Task: estimate the r2SCAN meta-GGA result for a Nb_Zr center (site 3 of 3) in HfZr3C2N2 (space group Pmm2) (site fraction 1/12).
Answer: N(E) within ~0.4 eV of E_F 0.252 states/eV per atom

Q: What does DFT (PBEsol) give for a Ba_i⁰ center in Ba2Ga3Si (space group P-6m2) (calculated in a cell of 24 atoms)?
A: The N(E) within ~0.4 eV of E_F is 0.482 states/eV per atom.

Task: estimate the HISS result for a neutral Al vacancy (site 3 of 3) in TiRh6Al5 (space group Cmmm) (36-atom cell).
Answer: N(E) within ~0.4 eV of E_F 0.189 states/eV per atom

Task: estimate the r2SCAN meta-GGA result for Sn substituting for In in Sc3AuIn2 (space group P4/mmm) (1 in 8).
Answer: N(E) within ~0.4 eV of E_F 0.786 states/eV per atom

Q: What does BEEF-vdW give for TbIrSi3 (space group I4mm)?
A: The N(E) within ~0.4 eV of E_F is 0.994 states/eV per atom, the spin polarization around the Fermi energy is -73.52 % and the max. atomic spin moment m_s is 5.606 Bohr magnetons.

Task: estimate the DFT (PBEsol) result for an Ag_Rh center in Sr3Au2Rh2Ge4 (space group C2/m) (site fraction 1/6).
Answer: N(E) within ~0.4 eV of E_F 0.497 states/eV per atom

Task: estimate the DFT (PBEsol) result for a Va_Si⁰ center in La2Zn4Al3Si (space group P-4m2) (calculated in a cell of 40 atoms).
Answer: N(E) within ~0.4 eV of E_F 0.325 states/eV per atom

Q: What does WC give for MnRh5Se8 (space group I-4m2)?
A: The N(E) within ~0.4 eV of E_F is 0.517 states/eV per atom, the spin polarization around the Fermi energy is 5.64 % and the max. atomic spin moment m_s is 3.226 Bohr magnetons.

Task: estimate the HSE06 hybrid DFT result for Pt substituting for Al (site 1 of 3) in MoAl5 (space group P6322) (1 in 30).
Answer: N(E) within ~0.4 eV of E_F 0.231 states/eV per atom

Q: What does r2SCAN meta-GGA give for N substituting for S in Y6CuSe3S2 (space group C2/m) (1 in 8)?
A: The N(E) within ~0.4 eV of E_F is 0.393 states/eV per atom.

Q: What does TM give for a Va_Cu⁰ center (7-fold site) in MgCuAs (space group P3m1) (calculated in a cell of 54 atoms) (remark: doubtful: the average over energy may be far from the value at the Fermi level itself, and can even change the other way)?
A: The N(E) within ~0.4 eV of E_F is 0.096 states/eV per atom.

Q: What does HSE06 hybrid DFT give for TiNbGe (space group I4/mmm)?
A: The N(E) within ~0.4 eV of E_F is 0.450 states/eV per atom.

Task: estimate the r2SCAN meta-GGA result for a Cu_Ni⁰ center (next to 7 Cu, 4 Ni and 1 Ta) in TaNi6Cu5 (space group P2/m) (calculated in a cell of 24 atoms).
Answer: N(E) within ~0.4 eV of E_F 0.541 states/eV per atom

Task: estimate the DFT (PBEsol) result for a Hf_Ti center (6-fold site) in Ti4C3Ge MAX phase (dopant: Hf, 12.5%).
Answer: N(E) within ~0.4 eV of E_F 0.276 states/eV per atom

Q: What does DFT (PBEsol) give for a Va_Ni⁰ center (next to 4 Fe and 8 Ni) in Fe4Co4Ni5 (space group I4/m) (calculated in a cell of 26 atoms)?
A: The N(E) within ~0.4 eV of E_F is 0.977 states/eV per atom, the spin polarization around the Fermi energy is -51.01 %, the total spin magnetic moment of the cell is 39.93 Bohr magnetons and the max. atomic spin moment m_s is 2.768 Bohr magnetons.

Q: What does DFT-LDA give for Sn substituting for Al in CoAl2 (space group P4/mmm) (1 in 16)?
A: The N(E) within ~0.4 eV of E_F is 0.481 states/eV per atom.

Task: estimate the SOGGA result for a Ni_Ta center in Ta2Co (space group I4/mcm) (site fraction 1/16).
Answer: N(E) within ~0.4 eV of E_F 0.918 states/eV per atom

Task: estimate the HSE06 hybrid DFT result for TaW2SnS8 (space group P3m1).
Answer: N(E) within ~0.4 eV of E_F 0.173 states/eV per atom

Task: estimate the TASK result for an In_Rh⁰ center in YRhInGa4 (space group P4/mmm) (calculated in a cell of 28 atoms).
Answer: N(E) within ~0.4 eV of E_F 0.307 states/eV per atom

Task: estimate the DFT (PBEsol) result for O substituting for N in Zr4AlN2 (space group Cmcm) (1 in 8) (remark: doubtful: it relaxed to a cell whose proportions differ from the given one's by over 8%).
Answer: N(E) within ~0.4 eV of E_F 0.427 states/eV per atom

Task: estimate the BLYP result for anti-CdI2-type dititanium oxide (space group P-3m1).
Answer: N(E) within ~0.4 eV of E_F 0.431 states/eV per atom

Task: estimate the r²SCAN+rVV10 result for Ti3Ir2NiGaSi2 (space group Amm2).
Answer: N(E) within ~0.4 eV of E_F 0.595 states/eV per atom and mixing enthalpy with respect to P-62m Ti3Ir2NiGa3 and P-62m Ti3Ir2NiSi3 -12.29 meV/atom

Task: estimate the DFT (PBEsol) result for a Cu_Rh⁰ center (next to 1 Cu, 8 Hf and 5 Rh) in Hf5Rh4Cu (space group P4/mmm) (calculated in a cell of 40 atoms).
Answer: N(E) within ~0.4 eV of E_F 0.785 states/eV per atom

Q: What does SCAN+rVV10 give for a Ba_i⁰ center in Ba3Sc2O7 (space group I4/mmm) (calculated in a cell of 24 atoms)?
A: The N(E) within ~0.4 eV of E_F is 0.793 states/eV per atom.